DFT results

With optB88-vdW//rev-vdW-DF2, we obtain for oxygen adatom on iodine-precovered ruthenium (0001) (5.9 × 10¹⁴ I atoms/cm²) (slab cell with a surface area of 1.02 nm²) (remark: the same calculation in rev-vdW-DF2 missed its lab check on clean surfaces) a ΔE_form (ref. H2O(g) and H2(g)) of -0.07 eV and a change in adsorption energy relative to the clean surface (positive = weaker binding) of 0.61 eV.